Simulation summary

When a W$_{\mathrm{Ti}}$ center in monoclinic Ti-Ag compound TiAg$_{4}$ (C2/m) (1/6 substitution) is calculated with DFT-r2SCAN, the density of electronic states g(E) within roughly 0.4 eV on either side of the Fermi level is 0.763 states/eV per atom. When rhombohedral Ni-Ag-Al compound NiAg$_{2}$Al$_{5}$ (R3m) is calculated with DFT-HSE06, the density of electronic states g(E) within roughly 0.4 eV on either side of the Fermi level is 0.309 states/eV per atom.